## HfRu5Cu2 (Pbcm)
DFT-r2SCAN results
volume: 14.0 Å³ per atom

## La2Co3Ru (C2/m)
DFT-r2SCAN results
volume: 17.6 Å³ per atom

## orthorhombic Al2MnSn (Pmmn)
DFT-r2SCAN results
volume: 17.3 Å³ per atom

## monoclinic GeMoO5 (C2/m)
r2SCAN+rVV10 results
volume: 11.4 Å³ per atom

## trigonal InN2Ti (P3)
DFT-r2SCAN results
volume: 12.8 Å³ per atom

## monoclinic In2O5Ru (Cc)
DFT-r2SCAN results
volume: 12.2 Å³ per atom

## triclinic N2O7Si (P-1)
HSE06+D3 results
volume: 14.2 Å³ per atom

## orthorhombic O7Ta2Zr (Pnma)
r2SCAN+rVV10 results
volume: 12.2 Å³ per atom

## triclinic Fe4Ge3O12 (P1)
r2SCAN+U results
volume: 10.7 Å³ per atom

## tetragonal Bi2O5Zr (P42/n)
r2SCAN+rVV10 results
volume: 15.6 Å³ per atom

## HfZr2C (R3m)
DFT-r2SCAN results
volume: 18.6 Å³ per atom

## monoclinic CrLi2NbO8V2 (C2/c)
DFT-r2SCAN results
volume: 10.5 Å³ per atom

## orthorhombic B8Ni (Imma)
DFT-r2SCAN results
volume: 7.4 Å³ per atom

## orthorhombic AlCo4Y (Cccm)
DFT-r2SCAN results
volume: 14.5 Å³ per atom

## triclinic S4TiW (P1)
r2SCAN+rVV10 results
volume: 18.9 Å³ per atom

## monoclinic CuNiPd3Se4 (P21)
DFT-r2SCAN results
volume: 18.2 Å³ per atom